Computed values

Crystal  Symmetry  System  Functional  Remark  Result
hexagonal CsMgBr₃  P6₃/mmc  on the lattice of CsCdBr3  DFT-PBE  without LO-TO splitting  highest-frequency Γ mode without LO–TO splitting 285 1/cm
Y2HfTiO7  Cm  -2% biaxial strain in the (010) plane  GW (G0W0 from PBE)  -  calculated minimum vertical band gap 6.264 eV
trigonal GaTaCGe  P3m1  -  MACE-MPA-0 (machine-learned potential)  -  c44 21.18 GPa
PbMg4SeTe4  R3m  -  DFT-r2SCAN  doubtful  hole conductivity effective mass (directional harmonic mean) 1.214 m_e